First-principles data

| formula | space group | theory | result |
|---|---|---|---|
| Ba2Cu2ThSe5 | C2/m | r2SCAN+rVV10 | cell volume per atom 26.3 Å^3/atom |
| K2PtTe2 | Immm, no. 71 | r2SCAN+rVV10 | G-modulus 13 GPa; modulus of elasticity in tension 34 GPa |